DFT results

r²SCAN+rVV10 gives NbMo2Al (space group P42/mmc) a position of the highest-frequency line in the Nb-93 NQR spectrum of 23.12 MHz. r²SCAN+rVV10 gives LaNb2Si2C (space group P4/mmm) a position of the highest-frequency line in the Nb-93 NQR spectrum of 23.30 MHz.